Simulation summary

reaction Ti(N(CH3)2)2Cl2* → Ti(N(CH3)2)2Cl* + Cl* on Al-terminated Al3Ti(110) precovered with 17.1 H per nm², 1.4 nm² surface supercell / rev-vdW-DF2 (remark: the barrier may be far too high, as the path may not begin at the reactant's lowest pose; the layer rearranges into a higher form than its reference, and a lower one may exist; the search may have missed a lower arrangement of the layer) / r(Ti···Cl) of the scissile bond in the transition structure: 3.60 Å / abs(ν_imag) at the TS, rigid slab: 26 cm⁻¹ / q_ads(TS), net Bader charge: -0.24 e / zero-point vibrational energy correction to the forward reaction barrier: -0.04 eV
reaction Ti(N(CH3)2)2Cl2* + Si* → Ti(N(CH3)2)2Cl* + SiCl* on Si/Ti-terminated C54-TiSi2(131) (axes a < b < c) / rev-vdW-DF2 (remark: the saddle has no imaginary mode on a rigid slab; the barrier may be too low, as DFT didn't follow the whole path) / r(Ti···Cl) of the scissile bond in the transition structure: 4.70 Å / d(Cl–Si) at the transition state for the incipient bond: 2.29 Å / q_ads(TS), net Bader charge: -0.63 e / zero-point vibrational energy correction to the forward reaction barrier: -0.05 eV